formula & symmetry & method & result \\
\hline
trigonal AcInPuO$_6$ & No. 163 & DFT-r2SCAN & absolute local spin moment on Pu including SOC 1.83 μB; total spin mag. moment incl. SO coupling 1.78 μB per formula unit \\
rhombohedral CaAg$_4$In$_2$Ga & No. 166 & DFT-r2SCAN & width of the hyperbolic frequency range 0.00 eV; average interband dielectric loss factor ε″ over the 800–2500 nm band 42 \\